DFT results

compound; system; theory; ΔEB(Al 2p3/2) relative to the substrate line [eV]; initial-state contribution to the substrate-referenced aluminum 2p3/2 binding-energy shift [eV]; screening component of the substrate-referenced aluminum 2p3/2 binding-energy shift [eV]
clean α-Al2O3(0001) slab; "surface Al atom (bonded to 6 O; 1.0 Å below the surface's top heavy atom; one of 7 alike)"; r²SCAN ΔSCF on r²SCAN+rVV10 geometries; -0.51; -0.68; 0.17